Computed values

amorphous Ga-Zn oxide (Ga:Zn = 1:2), O atom (bonded to 1 Ga and 2 Zn; 3.04 Å from the defect) at interstitial H (charge -1; as a hydroxyl; nearest metals Zn at 2.4 Å, Zn at 2.4 Å, Zn at 2.4 Å, Zn at 2.7 Å and Ga at 2.9 Å) by LAK on r²SCAN geometries (remark: such values missed their lab check; a learned potential made the glass; it may ionize in a larger cell; metals trap two of the electrons, and in HSE06 such forms are almost never as stable as charge +1; includes a lasting rearrangement of the glass) -> oxygen-17 quadrupolar coupling C_Q 5.03 MHz